[HSE] ytterbium titanate [Fd-3m]: calculated E_g^dir = 4.14 eV